DFT results

When GaS (P63/mmc) is measured, the formation enthalpy is -194.1 kJ/mol (298 K). Calculations on GaS [R-3m] with PET-MAD-S 1.6 (machine-learned potential) (remark: doubtful: it includes the strain energy of another functional's geometry) yield a formation enthalpy of -0.8 eV per atom.